According to PBEsol, AgCuAl2Se4 [I-4] has a frequency of the lowest Γ-point optical mode (negative values denote imaginary frequencies) of 40.90 cm^-1.